{"compound": "Pt4GeSi", "space_group": "No. 12", "method": "PBE+rVV10L", "density of states within about 0.2 eV of the Fermi energy [states/eV per atom]": 0.257}
{"compound": "CsCl-type cobalt aluminide(1 1 0) surface", "system": "10.1 Å thick layer", "method": "LDA", "density of states within about 0.2 eV of the Fermi energy [states/eV per atom]": 0.620}
{"compound": "TaW2", "space_group": "Fmmm", "method": "PBEsol", "density of states within about 0.2 eV of the Fermi energy [states/eV per atom]": 0.441, "⟨v_F⟩ [10⁵ m/s]": 7.854}
{"compound": "Fe-Ni-Zn-Sn compound FeNiZnSn", "space_group": "No. 99", "method": "PBE", "density of states within about 0.2 eV of the Fermi energy [states/eV per atom]": 0.784, "⟨v_F⟩ [10⁵ m/s]": 2.934, "spin polarization near the Fermi level [%]": -50.88, "maximum atom-resolved spin moment [μ_B]": 2.431}
{"compound": "In2PAs(11-20) surface", "space_group": "No. 166", "system": "5.9 Å thick layer", "method": "PBEsol", "density of states within about 0.2 eV of the Fermi energy [states/eV per atom]": 0.774}
{"compound": "Au-Ni-Pd-Sn compound AuNiPdSn", "space_group": "No. 156", "method": "PBEsol", "density of states within about 0.2 eV of the Fermi energy [states/eV per atom]": 0.492, "⟨v_F⟩ [10⁵ m/s]": 4.687}
{"compound": "Ni3Cu2", "space_group": "I4/mmm", "system": "(110) surface, 5.2 Å film", "method": "PBEsol", "density of states within about 0.2 eV of the Fermi energy [states/eV per atom]": 1.492, "spin polarization near the Fermi level [%]": -73.66}
{"compound": "Ca-Ga compound CaGa2", "system": "slab cut parallel to the (10-10) plane, thickness of about 8 Å, with substitution of the outermost Ga by Sn", "method": "LDA", "remark": "doubtful", "density of states within about 0.2 eV of the Fermi energy [states/eV per atom]": 0.510}
{"compound": "aluminum", "system": "slab cut parallel to the (311) plane, thickness of about 11 Å, with substitution of the outermost Al by Ag", "method": "PBEsol", "remark": "doubtful", "density of states within about 0.2 eV of the Fermi energy [states/eV per atom]": 0.386}
{"compound": "Fe-Mn compound FeMn", "space_group": "No. 123", "system": "(1 0 1) surface plane, 4.0 Å thick layer", "method": "LDA", "remark": "doubtful", "density of states within about 0.2 eV of the Fermi energy [states/eV per atom]": 1.182}
{"compound": "Pd-Ni compound PdNi2", "space_group": "No. 71", "system": "(1 0 0) surface plane, 4.0 Å thick layer", "method": "PBE", "density of states within about 0.2 eV of the Fermi energy [states/eV per atom]": 1.633, "spin polarization near the Fermi level [%]": -77.94, "maximum atom-resolved spin moment [μ_B]": 0.861}
{"compound": "HfTiSe4", "space_group": "C2/m", "system": "sheet, 2 layers", "method": "LDA", "density of states within about 0.2 eV of the Fermi energy [states/eV per atom]": 0.190}